Calculated properties

Calculations on a short-circuited SrRuO3/PbTiO3/SrRuO3 (001) capacitor with a tetragonal P4mm film and RuO2-terminated electrodes (25 cation planes thick, ending in PbO, cubic perovskite SrRuO3 strained to fit the film, abrupt single-domain model, planes counted from the interface that the polarization points away from) with r²SCAN+rVV10 (remark: not checked against measurements) yield a layer-resolved density of states at EF for cation layer 13 of 2.3e-09 per eV per cation, a layer-resolved density of states at EF for cation layer 14 of 2e-08 per eV per cation, a layer-resolved density of states at EF for cation layer 15 of 1.7e-08 per eV per cation, a layer-resolved density of states at EF for cation layer 16 of 1.5e-07 per eV per cation, a layer-resolved density of states at EF for cation layer 17 of 1.7e-07 per eV per cation and a layer-resolved density of states at EF for cation layer 18 of 2.8e-06 per eV per cation.